Calculated properties

Task: estimate the PBEsol ΔSCF on r²SCAN+rVV10 geometries result for an O atom (in C6H18N3O3Sn; bonded to H and O; donating an H bond to O) of the adsorbed product of the step O-Sn(NMe2)3* + O3 → O-Sn(NMe2)2(NMeCH2-OOOH)* (earlier: Sn(NMe2)4 binds at O-H and loses NMe2 as HNMe2) on α-cristobalite SiO$_{2}$ (101) with silanol number α$_{OH}$ = 4.9 nm⁻² (single silanols) (0.61 nm⁻² coverage) (remark: its lab check passed, but had no case like this; the product may have lower forms; less sure, as electrons probably drifted into a level that the hole pulls down).
Answer: binding energy E$_{b}$ of the oxygen 1s level with respect to the vacuum level of the surface without adsorbates (calibrated to one measured line) 539.30 eV and O 1s BE shift from the substrate signal 1.36 eV